Simulation summary

bare β-Ga2O3(010), surface Ga atom (bonded to 3 O, and to Cl of the adsorbate; 0.2 Å below the adsorbate-free surface's top heavy atom) beside intact adsorbed HfCl4, coverage 0.73 per nm² by r2SCAN+rVV10 (remark: the surface is metastable, as it has a lower form; at best metastable, as a reacted form is lower; a bond of the surface opens) -> shortest Ga–O bond length 1.75 angstrom, longest Ga-O bond distance 1.86 angstrom, d(Ga–Cl_ads) 2.42 angstrom